Simulation summary

- O-precovered Ru(0001) (0.25 ML, hcp sites, 2×2), C atom (bonded to 3 H and Al) of intact adsorbed AlMeCl2, θ = 0.99 nm⁻²: r²SCAN on r²SCAN+rVV10 geometries (remark: the hole is probably overscreened in this small cell) Bader atomic charge q(C) in the core-hole final state, hole charge counted -1.36 e, Bader electron gain ΔN of the adsorbate in response to core ionization (overestimates the transferred charge) 0.34
- adsorbate-free Cu (100) facet, C atom (in C5H5; bonded to H and 2 C, and to 2 Cu of the surface) of reacted MgCp2 (split into C5H5Mg (on Cu) and C5H5 (on Cu)), θ = 0.99 nm⁻²: r²SCAN on r²SCAN+rVV10 geometries (remark: other products may be lower) Bader atomic charge q(C) in the electronic ground state -0.22 e, Bader atomic charge q(C) in the core-hole final state, hole charge counted -1.26 e, Bader electron gain ΔN of the adsorbate in response to core ionization (overestimates the transferred charge) 0.66